Sr3MgSi2O8 in P-3m1 by DFT (r2SCAN) → elastic constant (C11) 202 GPa, elastic constant (C12) 71.7 GPa, elastic constant (C13) 41.7 GPa, elastic constant (C33) 288 GPa, elastic constant (C44) 58.4 GPa, elastic constant (C14) -2.3 GPa
SrTaON2 in #12 by DFT (r2SCAN) → elastic constant (C46) 13.3 GPa
AgVP2Se6 in #1 by r2SCAN+rVV10 → elastic constant (C24) 0.4 GPa, elastic constant (C25) 1.1 GPa, elastic constant (C26) -0.2 GPa, elastic constant (C34) 0.1 GPa, elastic constant (C35) 0.2 GPa, elastic constant (C36) -0.5 GPa
AgScW2O8 in #15 by DFT (r2SCAN) → elastic constant (C44) 55.9 GPa, elastic constant (C55) 57.7 GPa, elastic constant (C66) 32.3 GPa, elastic constant (C15) -0.4 GPa, elastic constant (C25) -15.4 GPa, elastic constant (C35) 9.0 GPa
Ca3Cu2Ga4 in #12 by DFT (r2SCAN) → elastic constant (C11) 103 GPa, elastic constant (C12) 40.2 GPa, elastic constant (C13) 20.7 GPa, elastic constant (C22) 118 GPa, elastic constant (C23) 41.3 GPa, elastic constant (C33) 98.3 GPa
Ca3Pt2Au in #65 by DFT (r2SCAN) → elastic constant (C11) 112 GPa, elastic constant (C12) 44.4 GPa, elastic constant (C13) 50.0 GPa, elastic constant (C22) 113 GPa, elastic constant (C23) 51.6 GPa, elastic constant (C33) 110 GPa
BaVO2(SeO3)F in #61 by DFT (r2SCAN) → elastic constant (C44) 27.1 GPa, elastic constant (C55) 27.8 GPa, elastic constant (C66) 23.7 GPa
Mg2AgZn6 in C2/m by DFT (r2SCAN) → elastic constant (C11) 114 GPa, elastic constant (C12) 42.3 GPa, elastic constant (C13) 67.7 GPa, elastic constant (C22) 158 GPa, elastic constant (C23) 53.9 GPa, elastic constant (C33) 97.2 GPa
NbNi5 in #65 by DFT (r2SCAN) → elastic constant (C11) 311 GPa, elastic constant (C12) 190 GPa, elastic constant (C13) 181 GPa, elastic constant (C22) 303 GPa, elastic constant (C23) 181 GPa, elastic constant (C33) 316 GPa
La2RuCu in #38 by DFT (r2SCAN) → elastic constant (C11) 72.6 GPa, elastic constant (C12) 56.5 GPa, elastic constant (C13) 55.5 GPa, elastic constant (C22) 85.2 GPa, elastic constant (C23) 49.8 GPa, elastic constant (C33) 55.5 GPa
CsTlMn2Cl6 in #15 by r2SCAN+U+rVV10 (remark: elastically unstable) → elastic constant (C11) 17.9 GPa, elastic constant (C12) 8.9 GPa, elastic constant (C13) 7.2 GPa, elastic constant (C22) 12.7 GPa, elastic constant (C23) 6.7 GPa, elastic constant (C33) 16.0 GPa
Ca10Ge6F in I-42m by DFT (r2SCAN) → elastic constant (C11) 86.6 GPa, elastic constant (C12) 15.2 GPa, elastic constant (C13) 35.6 GPa, elastic constant (C33) 54.8 GPa, elastic constant (C44) 29.8 GPa, elastic constant (C66) 38.6 GPa
YIrB4 in #65 by DFT (r2SCAN) → elastic constant (C11) 539 GPa, elastic constant (C12) 92.5 GPa, elastic constant (C13) 99.9 GPa, elastic constant (C22) 504 GPa, elastic constant (C23) 128 GPa, elastic constant (C33) 440 GPa
Sc2NbNi9 in #123 by DFT (r2SCAN) → elastic constant (C11) 265 GPa, elastic constant (C12) 146 GPa, elastic constant (C13) 136 GPa, elastic constant (C33) 266 GPa, elastic constant (C44) 112 GPa, elastic constant (C66) 114 GPa
BaMg5Au3 in #63 by DFT (r2SCAN) → elastic constant (C44) 14.0 GPa, elastic constant (C55) 24.8 GPa, elastic constant (C66) 21.9 GPa
KNaGdNbO5 in #129 by DFT (r2SCAN) → elastic constant (C11) 200 GPa, elastic constant (C12) 39.8 GPa, elastic constant (C13) 49.1 GPa, elastic constant (C33) 118 GPa, elastic constant (C44) 31.8 GPa, elastic constant (C66) 32.9 GPa